First-principles data

Mo at the (11-22)[1-100] symmetric tilt grain boundary of hcp Ru, substitutional at a Ru site 2.3 Å from the GB plane, one solute per 0.95 nm²; r2SCAN (remark: this method missed its lab check); dopant or impurity segregation energy, bulk Ru substitutional site as zero (negative if trapped) -0.08 eV